Calculated properties

compound & case & method & remark & core-level Hf 4f7/2 binding-energy shift (relative to the substrate's own line) [eV] & initial-state part of the Hf 4f7/2 shift (relative to the substrate's own line) [eV] & final-state (screening) part of the Hf 4f7/2 shift (relative to the substrate's own line) [eV] \\
\hline
hydroxylated (001) surface of monoclinic HfO$_2$ with 7.6 bridging OH groups per nm² & surface Hf atom (bonded to 6 O, and to O of the adsorbate; 1.0 Å below the adsorbate-free surface's top heavy atom) beside intact adsorbed hexafluoroacetylacetone (enol), adsorbed at an areal density of 0.95/nm² & r2SCAN ΔSCF on r2SCAN+rVV10 geometries & its lab check passed, but had no case like this; at best metastable, as a reacted form is lower; less sure for a transition metal in a compound & -0.02 & -0.18 & 0.16 \\